Simulation summary

ordered Ca7Sn0.5Ge8.5O24 (P1) / r²SCAN / density ρ 4.55 g/cc / cohesive energy 5.33 eV per atom
Au1 Sb1 Te1 (P213) / r²SCAN / density ρ 9.17 g/cc / cohesive energy 2.80 eV per atom / electronic DOS g(EF) 0.515 per eV per atom
Li23 N23 Zr12 (P1) / r²SCAN / density ρ 4.31 g/cc / decomposition energy ΔEd (compound minus competing phases) 29 meV/atom / cohesive energy 4.99 eV per atom
Ca1 Li1 Lu1 Mg3 N4 (Pm) / r²SCAN / density ρ 4.76 g/cc / decomposition energy ΔEd (compound minus competing phases) 44 meV/atom / cohesive energy 4.32 eV per atom
N16 Sc1 Zr11 (Cm) / r²SCAN / density ρ 5.57 g/cc / decomposition energy ΔEd (compound minus competing phases) 76 meV/atom / cohesive energy 6.85 eV per atom / electronic DOS g(EF) 0.29 per eV per atom
Ge3 O16 Zr5 (I-4) / r²SCAN / density ρ 5.97 g/cc / decomposition energy ΔEd (compound minus competing phases) 21 meV/atom / cohesive energy 6.58 eV per atom
RhCu3H (C2/m) / r²SCAN / density ρ 9.50 g/cc / decomposition energy ΔEd (compound minus competing phases) 27 meV/atom / cohesive energy 3.88 eV per atom / electronic DOS g(EF) 0.37 per eV per atom
Hf3 N2 Si2 (P63/mmc) / r²SCAN / density ρ 10.65 g/cc / decomposition energy ΔEd (compound minus competing phases) 287 meV/atom / cohesive energy 6.49 eV per atom / electronic DOS g(EF) 0.24 per eV per atom
CaFe2Si2 (I4/mmm) / r²SCAN / density ρ 4.37 g/cc / decomposition energy ΔEd (compound minus competing phases) 33 meV/atom / cohesive energy 4.50 eV per atom / electronic DOS g(EF) 0.37 per eV per atom
P1 S4 Zr3 (R-3m) / r²SCAN / density ρ 3.97 g/cc / decomposition energy ΔEd (compound minus competing phases) 16 meV/atom / cohesive energy 5.75 eV per atom / electronic DOS g(EF) 0.16 per eV per atom
ordered Na0.5Li0.5Pt2Al4 (R-3m) / r²SCAN / density ρ 7.26 g/cc / decomposition energy ΔEd (compound minus competing phases) 45 meV/atom / cohesive energy 4.71 eV per atom / electronic DOS g(EF) 0.31 per eV per atom
Gd3NiAlO7 (P63) / r²SCAN / density ρ 7.46 g/cc / decomposition energy ΔEd (compound minus competing phases) 46 meV/atom / cohesive energy 6.54 eV per atom
Er1 K5 Mo4 O16 (C2/c) / r²SCAN / density ρ 3.85 g/cc / decomposition energy ΔEd (compound minus competing phases) 0 meV/atom
Li2CO3·H2O (P21/c) / r2SCAN+rVV10 / density ρ 2.04 g/cc / decomposition energy ΔEd (compound minus competing phases) 14 meV/atom / cohesive energy 4.71 eV per atom
Ge4 K3 O24 Sr5 Ta4 (P-6m2) / r²SCAN / density ρ 6.57 g/cc / decomposition energy ΔEd (compound minus competing phases) 71 meV/atom / cohesive energy 5.89 eV per atom / electronic DOS g(EF) 0.17 per eV per atom
Ni1 O24 Ti11 (Immm) / r2SCANh / density ρ 4.40 g/cc / decomposition energy ΔEd (compound minus competing phases) 50 meV/atom